DFT results

vdW-DF-cx run on Ca2LaY (space group P4mm, tetragonal), (110) slab, 5.3 Å slab finished: electron work function = 1.8 eV
r2SCAN run on VCr (space group Imma, orthorhombic), (110) slab, 3.5 Å slab (remark: doubtful) finished: electron work function = 4.2 eV
PBEsol run on La3Ti2N6 (space group I4/mmm), (101) surface, 11.6 Å film finished: density of electronic states g(E) within roughly 0.2 eV on either side of the Fermi level = 0.361 states/eV per atom
PET-OMat-S (machine-learned potential) run on AgPSe (space group Pnma, orthorhombic) finished: formation energy from the elements = -0.1 eV/atom
HSE06 run on Sc4GaAl3N8 (space group Cm, monoclinic), Y_Sc defect (site 4 of 4), on 1 of 8 sublattice sites (remark: doubtful: it includes the strain energy of another functional's geometry) finished: ΔE_sub = 0.9 eV
HSE06 run on Ti2Pt, (100)-cut slab, approx. thickness 8 Å, Ag instead of the outermost Pt finished: density of electronic states g(E) within roughly 0.2 eV on either side of the Fermi level = 0.762 states/eV per atom
PBEsol run on Mo2RhNi (space group Pmmm, orthorhombic) finished: formation energy from the elements = -0.1 eV/atom
rVV10 run on Pt3Pd3S11Cl (space group Cm, monoclinic), dopants on nearby sites finished: defect–defect interaction energy (negative if attractive) = 0.095 eV
r2SCAN run on Sr2GeO4 (space group Fddd, orthorhombic), Ga_Ge defect, on 1 of 4 sublattice sites finished: net μ_spin per cell = 1 Bohr magnetons, maximum atom-resolved spin moment = 0.190 Bohr magnetons
SOGGA run on Sr6Pt2Au (space group P-31m, trigonal), (11-20) slab, 3.7 Å slab finished: electron work function = 2.5 eV
r2SCAN run on In5AlAsP5 (space group R3) finished: average volume per atom = 25 A^3/atom
optB88-vdW run on Hf5S5Se3Te2 (space group Cm, monoclinic), neutral V_S defect (site 3 of 5), cell size N_atoms = 30 finished: calculated largest eigenvalue gap in the neighborhood of the Fermi level = 0.246 eV, calculated E_gap (HOMO-LUMO) = 0.000 eV
HSE06 run on D022 VAl3 (space group I4/mmm), Mg substituting for Al (site 1 of 2), 1 in 27 finished: ΔE_sub = 1.1 eV
rev-vdW-DF2 run on BiTeSeCl4 (space group P-1, triclinic) finished: average volume per atom = 31 A^3/atom
r2SCAN run on Ag3Sn (space group Imm2, orthorhombic), (100) slab, 6.3 Å slab finished: electron work function = 3.9 eV
PBEsol+D3(BJ) run on SnSSe (space group P2/m, monoclinic) finished: calculated smallest valence-to-conduction band gap at the same k-point = 0.959 eV
r2SCAN+D3(BJ) run on In3GaTeSe3 (space group Pm, monoclinic), ultrathin sheet, number of layers: 1 finished: me* = 0.19 m_0
HSE06 run on YbCu2 (space group P6_3/mmc, hexagonal), Pd_Cu defect (site 1 of 2), on 1 of 24 sublattice sites (remark: doubtful) finished: density of electronic states g(E) within roughly 0.4 eV on either side of the Fermi level = 0.403 states/eV per atom
r2SCAN run on Sc4SbTeS2 (space group P2/m) finished: formation energy from the elements = -1.7 eV/atom
PBEsol+D3(BJ) run on Cd4HgSe2Te3 (space group R3m, rhombohedral), (010) slab, 6.7 Å slab finished: electron affinity = 3.9 eV
PBEsol run on Pt2AgGa2 (space group P4/mbm, tetragonal) (remark: without LO-TO splitting) finished: ω_max(Γ) = 256 cm-1
HSE06 run on PtB (space group P-3m1, trigonal), (11-20) slab, 9.2 Å slab finished: calculated energy gap = 0.0 eV
PBEsol run on BaZnP, (010) film, about 12 Å thick (on the ordered crystal's own axes), with Hg for the outermost Zn finished: valence band maximum below the vacuum level = 3.5 eV
PET-MAD-S 1.6 (machine-learned potential) run on Y8Ti (space group I4/mmm, tetragonal), (101) slab, 8.8 Å slab finished: surface formation energy = 1.1 J/m2